First-principles data

Within PET-OMat-S (machine-learned potential), Sn4ZnNi2 [R-3m, rhombohedral] is found to have a formation energy of -0.2 eV/atom. B6As5Sb [Cm, monoclinic] (+1% (001) biaxial strain) was studied in HSE, where its theoretical smallest direct gap equals 1.712 eV, its energy relative to the unstrained cell equals 2.752 meV/atom and its mean in-plane stress, positive in tension equals 3.095 GPa.